DFT results

According to LAK with a full core hole on r2SCAN geometries, an O atom (of a hydroxyl; neighbours Zn at 2.05 Å (which has 5 O), In at 2.22 Å (6 O), In at 2.25 Å (6 O); H at 0.967 Å; 0.97 Å from the defect) at interstitial H (charge +1; as a hydroxyl; nearest metals Zn at 2.6 Å, In at 2.7 Å, In at 2.8 Å, Ga at 3.2 Å and Ga at 3.2 Å) in low-density amorphous InGaZnO4 (5.53 g/cm³) (spectrum broadened by 1 eV, photon energies calibrated using the experimental ZnO peak) (remark: such values missed their lab check; a learned potential made the glass; includes a lasting rearrangement of the glass) has an onset of the O K-edge absorption (where the cross-section reaches 0.25 Mb) of 533.36 eV, a centroid of the O K-edge absorption (over 528 to 548 eV) of 539.37 eV, a peak energy of the O K-edge absorption (1st of 4 peaks) of 534.9 eV, a peak energy of the O K-edge absorption (2nd of 4 peaks) of 536.4 eV, a peak energy of the O K-edge absorption (3rd of 4 peaks) of 538.9 eV and a peak energy of the O K-edge absorption (4th of 4 peaks) of 546.7 eV.